## ZnCoTi(PO4)3 (R3c)
r2SCAN+U results
rms displacement at 298 K (Zn, c): 0.074 Å
rms displacement at 298 K (Zn, perpendicular to c): 0.129 Å
rms displacement at 298 K (Co, c): 0.069 Å
rms displacement at 298 K (Co, perpendicular to c): 0.082 Å
rms displacement at 298 K (Ti, c): 0.065 Å
rms displacement at 298 K (Ti, perpendicular to c): 0.073 Å

## CaTaWO6 (P42nm)
r2SCAN+U results
rms displacement at 298 K (Ca, c): 0.070 Å
rms displacement at 298 K (Ca, perpendicular to c): 0.086 Å
rms displacement at 298 K (Ta, c): 0.059 Å
rms displacement at 298 K (Ta, perpendicular to c): 0.060 Å
rms displacement at 298 K (W, c): 0.054 Å
rms displacement at 298 K (W, perpendicular to c): 0.057 Å

## barium copper zirconium selenide (Ba<sub>2</sub>Cu<sub>2</sub>ZrSe<sub>5</sub>) (C2/m, #12)
r2SCAN+rVV10 results
rms displacement at 298 K (Zr, a): 0.105 Å
rms displacement at 298 K (Zr, b): 0.106 Å
rms displacement at 298 K (Zr, c): 0.098 Å
rms displacement at 298 K (Se, a): 0.099 Å
rms displacement at 298 K (Se, b): 0.096 Å
rms displacement at 298 K (Se, c): 0.096 Å

## Ca2CoNbO6 (P21/c)
r2SCAN+U results
rms displacement at 298 K (Nb, a): 0.053 Å
rms displacement at 298 K (Nb, b): 0.053 Å
rms displacement at 298 K (Nb, c): 0.053 Å
rms displacement at 298 K (O, a): 0.073 Å
rms displacement at 298 K (O, b): 0.075 Å
rms displacement at 298 K (O, c): 0.074 Å

## SrCaB<sub>5</sub>O<sub>9</sub>Cl·H<sub>2</sub>O (P1, #1)
DFT (r2SCAN) results
rms displacement at 298 K (O, a): 0.075 Å
rms displacement at 298 K (O, b): 0.095 Å
rms displacement at 298 K (O, c): 0.094 Å
rms displacement at 298 K (Cl, a): 0.146 Å
rms displacement at 298 K (Cl, b): 0.124 Å
rms displacement at 298 K (Cl, c): 0.116 Å

## terbium iron carbide (Tb<sub>2</sub>FeC<sub>4</sub>) (Ibam, #72)
DFT (r2SCAN) results
rms displacement at 298 K (C, a): 0.069 Å
rms displacement at 298 K (C, b): 0.077 Å
rms displacement at 298 K (C, c): 0.075 Å

## Cr3AlB4 (Pmmm)
DFT (r2SCAN) results
rms displacement at 298 K (B, a): 0.063 Å
rms displacement at 298 K (B, b): 0.055 Å
rms displacement at 298 K (B, c): 0.058 Å

## zirconium titanium sulfide (ZrTiS<sub>4</sub>) (C2/m, #12)
r2SCAN+rVV10 results
rms displacement at 298 K (S, a): 0.092 Å
rms displacement at 298 K (S, b): 0.084 Å
rms displacement at 298 K (S, c): 0.092 Å

## manganese rhodium sulfide (Mn<sub>4</sub>RhS<sub>8</sub>) (C2/m, #12)
DFT (r2SCAN) results
rms displacement at 298 K (S, a): 0.088 Å
rms displacement at 298 K (S, b): 0.082 Å
rms displacement at 298 K (S, c): 0.086 Å

## MnZr(AsO<sub>4</sub>)<sub>2</sub> (I-4m2, #119)
r2SCAN+U results
rms displacement at 298 K (O, c): 0.078 Å
rms displacement at 298 K (O, perpendicular to c): 0.095 Å

## lanthanum scandium selenide (LaScSe<sub>3</sub>) (Pnma, #62)
r2SCAN+rVV10 results
rms displacement at 298 K (Se, a): 0.092 Å
rms displacement at 298 K (Se, b): 0.086 Å
rms displacement at 298 K (Se, c): 0.089 Å

## platinum tin selenide (Pt<sub>2</sub>SnSe<sub>6</sub>) (C2/m, #12)
r2SCAN+rVV10 results
rms displacement at 298 K (Se, a): 0.096 Å
rms displacement at 298 K (Se, b): 0.084 Å
rms displacement at 298 K (Se, c): 0.091 Å

## Gd3WO6(BO3) (P63)
DFT (r2SCAN) results
rms displacement at 298 K (Gd, c): 0.067 Å
rms displacement at 298 K (Gd, perpendicular to c): 0.069 Å
rms displacement at 298 K (W, c): 0.057 Å
rms displacement at 298 K (W, perpendicular to c): 0.059 Å
rms displacement at 298 K (B, c): 0.074 Å
rms displacement at 298 K (B, perpendicular to c): 0.071 Å

## ScIn2CrO6 (R3)
r2SCAN+U results
rms displacement at 298 K (Sc, c): 0.065 Å
rms displacement at 298 K (Sc, perpendicular to c): 0.063 Å
rms displacement at 298 K (In, c): 0.068 Å
rms displacement at 298 K (In, perpendicular to c): 0.061 Å
rms displacement at 298 K (Cr, c): 0.058 Å
rms displacement at 298 K (Cr, perpendicular to c): 0.055 Å

## La2OS2 (Pnma)
DFT (r2SCAN) results
rms displacement at 298 K (S, a): 0.111 Å
rms displacement at 298 K (S, b): 0.094 Å
rms displacement at 298 K (S, c): 0.092 Å

## silver scandium aluminum oxide (Ag<sub>2</sub>ScAlO<sub>4</sub>) (P-3m1, #164)
DFT (r2SCAN) results
rms displacement at 298 K (Ag, c): 0.067 Å
rms displacement at 298 K (Ag, perpendicular to c): 0.103 Å
rms displacement at 298 K (Sc, c): 0.094 Å
rms displacement at 298 K (Sc, perpendicular to c): 0.060 Å
rms displacement at 298 K (Al, c): 0.071 Å
rms displacement at 298 K (Al, perpendicular to c): 0.070 Å